First-principles data

single Cu adatom at a B-type step on Cu(111) with Al in every other edge site
functional: transition-state theory on PBEsol with r²SCAN+rVV10's prefactor
remark: the same calculation in r2SCAN+rVV10 missed its lab check on barriers; the added element's arrangement is assumed; the prefactor is assumed, and may be tenfold off
exchange rate per path for step descent at 25 °C: 4.2e+10 s⁻¹
exchange rate per path for step descent at 100 °C: 9.1e+10 s⁻¹